Calculated properties

Compound  Space group  System  Method  Remark  Energy of defect formation with the Fermi level at the gap centre [eV]  Energetically most favorable charge state, Fermi level halfway between VBM and CBM [e]
ordered Hf0.5Zr0.5O2  Cmmm  Bi_Hf, each chemical potential set to the energy per atom of the pure element  rev-vdW-DF2 with HSE06 band edges  not checked against measurements  7.47  -1